DFT results

Crystal & System & Functional & Remark & Bond length O-H [Å] & Bond length O-Ta [Å] & Hydrogen-bond length from H to its acceptor (accepted from O) [Å] & Height above the adsorbate-free surface's top heavy atom [Å] \\
\hline
low-cristobalite SiO2 (101) facet terminated by single silanols at 4.9/nm² & O atom (in Cl3HOTa; bonded to H and Ta; accepting an H bond from O) of the adsorbed product of the step O-TaCl4* + H2O → O-TaCl3(OH)* + HCl (earlier: TaCl5 binds at O-H and loses Cl as HCl), θ = 0.61 nm⁻² & r2SCAN+rVV10 & the product may have lower forms & 0.96 & 1.92 & 1.70 & 1.2 \\